DFT results

Task: estimate the RPBE result for N at the Σ5 (001) twist grain boundary in fcc Ir (1.35 solute atoms per nm²) (remark: the same calculation in r2SCAN missed its lab check).
Answer: ΔE$_{seg}$ of the lowest-energy segregation site vs. the most stable bulk Ir site (negative = favourable) -1.48 eV